Calculated properties

- α-cristobalite SiO2(101) surface with 4.9 single silanol groups per nm², C atom (in a molecule with no bond to the surface; bonded to 2 H and 2 C; one of 2 alike) of intact adsorbed BuNH2, at a coverage of 0.61/nm²: r²SCAN on r²SCAN+rVV10 geometries ground-state q_Bader(C) 0.07 e, Bader charge of C with the core hole (hole charge included) -1.07 e, extra electrons in the adsorbate's Bader volumes with the core hole relative to the ground state (overestimate of charge transfer) 0.05, spread of the C 1s initial-state shifts across like atoms (highest minus lowest) 0.13 eV
- single C atom inserted into amorphous Ti42Si8N50, in one cell, at the most stable site, with nearby atoms Si 1.88, Ti 2.09, Ti 2.18, Ti 2.23, Ti 2.30, Ti 2.30 Å away: r²SCAN (remark: a learned potential made the glass) AIM charge of C -2.25 e, partial atomic volume Ω_C (rough estimate) -2.1 Å3, displacement of the most displaced host atom (Si) 1.17 Å
- Ru(0001), with a quarter layer of O in hcp hollows (2×2), C atom (in C2H5; bonded to 3 H and C) of the adsorbed product of the step ZnEt2 → ZnEt* + Et*, coverage 0.99 per nm²: r²SCAN on r²SCAN+rVV10 geometries (remark: the product may have lower forms) ground-state q_Bader(C) -0.02 e, Bader charge of C with the core hole (hole charge included) -1.10 e, extra electrons in the adsorbate's Bader volumes with the core hole relative to the ground state (overestimate of charge transfer) 0.57
- amorphous HfO2 with 6.7 OH per nm², C atom (bonded to 3 H and S) of intact adsorbed MeSH, coverage 0.84 per nm²: r²SCAN on r²SCAN+rVV10 geometries (remark: one small patch, and a learned potential made the glass) ground-state q_Bader(C) -0.15 e, Bader charge of C with the core hole (hole charge included) -1.11 e, extra electrons in the adsorbate's Bader volumes with the core hole relative to the ground state (overestimate of charge transfer) 0.15
- clean NiAl(110), C atom (bonded to 2 C and N) of intact adsorbed aniline, at a coverage of 1.08/nm²: r²SCAN on r²SCAN+rVV10 geometries ground-state q_Bader(C) 0.22 e, Bader charge of C with the core hole (hole charge included) -0.90 e, extra electrons in the adsorbate's Bader volumes with the core hole relative to the ground state (overestimate of charge transfer) 0.64
- bare Pt(111), C atom (in C9H9O3Ru; bonded to 2 H and C, and to Pt of the surface) of the adsorbed product of the step Ru(dmbd)(CO)3 → C9H9O3Ru* + H* (Ru(dmbd)(CO)3 dissociates at a C-H bond of one of the diene's methyls; dmbd = 2,3-dimethylbutadiene), coverage 0.94 per nm²: r²SCAN on r²SCAN+rVV10 geometries (remark: the program warned about the relaxation's electronic state; the product may have lower forms) ground-state q_Bader(C) -0.06 e, Bader charge of C with the core hole (hole charge included) -1.05 e, extra electrons in the adsorbate's Bader volumes with the core hole relative to the ground state (overestimate of charge transfer) 0.87
- clean NiSi(010) surface (indexed in Pnma with b as the shortest axis), C atom (bonded to 3 H and C; one of 4 alike) of intact adsorbed SiH3(NiPr2), at a coverage of 0.89/nm²: r²SCAN on r²SCAN+rVV10 geometries (remark: the thin slab distorts; the surface is metastable, as it has a lower form) ground-state q_Bader(C) -0.03 e, Bader charge of C with the core hole (hole charge included) -1.14 e, extra electrons in the adsorbate's Bader volumes with the core hole relative to the ground state (overestimate of charge transfer) 0.42, spread of the C 1s initial-state shifts across like atoms (highest minus lowest) 0.25 eV
- dimerized Si(100) (2×1) fully covered by OH/H pairs, one per dimer, with the OH groups in line along one side of the row, C atom (in C11H24N3Zr; bonded to 3 H and N; C-N 1.47 Å; one of 4 alike) of reacted ZrCp(NMe2)3 (turned into C11H24N3Zr (with H from the slab, on O)), at a coverage of 0.85/nm²: r²SCAN on r²SCAN+rVV10 geometries (remark: other products may be lower) ground-state q_Bader(C) 0.31 e, Bader charge of C with the core hole (hole charge included) -0.78 e, extra electrons in the adsorbate's Bader volumes with the core hole relative to the ground state (overestimate of charge transfer) 0.09, spread of the C 1s initial-state shifts across like atoms (highest minus lowest) 0.30 eV
- clean TiN(100), C atom (bonded to 3 H and N; one of 6 alike) of intact adsorbed SiH(NMe2)3, at a coverage of 0.86/nm²: r²SCAN on r²SCAN+rVV10 geometries (remark: the hole is probably overscreened in this small cell) Bader charge of C with the core hole (hole charge included) -0.82 e, extra electrons in the adsorbate's Bader volumes with the core hole relative to the ground state (overestimate of charge transfer) 0.51
- clean MgO(100), C atom (bonded to H, N and 2 C; one of 2 alike) of intact adsorbed SiH3(NiPr2), at a coverage of 0.71/nm²: r²SCAN on r²SCAN+rVV10 geometries ground-state q_Bader(C) 0.38 e, Bader charge of C with the core hole (hole charge included) -0.72 e, extra electrons in the adsorbate's Bader volumes with the core hole relative to the ground state (overestimate of charge transfer) 0.11, spread of the C 1s initial-state shifts across like atoms (highest minus lowest) 0.17 eV
- NH2- and NH-covered beta-phase Si3N4(0001) (6.0 and 6.0 per nm², respectively), C atom (bonded to 3 H and N; one of 6 alike) of intact adsorbed Al(NMe2)3, at a coverage of 0.67/nm²: r²SCAN on r²SCAN+rVV10 geometries ground-state q_Bader(C) 0.35 e, Bader charge of C with the core hole (hole charge included) -0.76 e, extra electrons in the adsorbate's Bader volumes with the core hole relative to the ground state (overestimate of charge transfer) 0.07, spread of the C 1s initial-state shifts across like atoms (highest minus lowest) 0.24 eV
- clean (111) surface of iridium, C atom (bonded to 2 H and 2 C; C-C 1.52 Å) of intact adsorbed BuSH, at a coverage of 0.98/nm²: r²SCAN on r²SCAN+rVV10 geometries ground-state q_Bader(C) 0.07 e, Bader charge of C with the core hole (hole charge included) -1.05 e, extra electrons in the adsorbate's Bader volumes with the core hole relative to the ground state (overestimate of charge transfer) 0.37
- Mo(110), with half a layer of O in threefold hollows (2×1), C atom (in C4H9S; bonded to 3 H and C) of reacted BuSH (split into C4H9S (on Mo) and H (on Mo)), coverage 0.89 per nm²: r²SCAN on r²SCAN+rVV10 geometries (remark: other products may be lower; the hole is probably overscreened in this small cell) Bader charge of C with the core hole (hole charge included) -1.09 e, extra electrons in the adsorbate's Bader volumes with the core hole relative to the ground state (overestimate of charge transfer) 0.31
- β-gallium oxide, carbon interstitial (C_i), charge +2, atom: C with 2 O at 1.27 to 1.31 Å and 1 Ga at 1.96 Å, part of the defect: r²SCAN C Bader charge q (ground state) 1.26 e
- hydroxyl-terminated α-Al2O3(0001) at a bridging OH coverage of 15.3 nm⁻², C atom (bonded to H, O and 2 C) of intact adsorbed AlMe2(OiPr), at a coverage of 0.73/nm²: r²SCAN on r²SCAN+rVV10 geometries ground-state q_Bader(C) 0.60 e, Bader charge of C with the core hole (hole charge included) -0.53 e, extra electrons in the adsorbate's Bader volumes with the core hole relative to the ground state (overestimate of charge transfer) 0.09
- clean (0001) surface of cobalt, C atom (in C4H4S; bonded to H and C, and to 3 Co of the surface) of reacted thiophene (rearranged), at a coverage of 1.19/nm²: r²SCAN on r²SCAN+rVV10 geometries (remark: other products may be lower) ground-state q_Bader(C) -0.44 e, Bader charge of C with the core hole (hole charge included) -1.22 e, extra electrons in the adsorbate's Bader volumes with the core hole relative to the ground state (overestimate of charge transfer) 0.99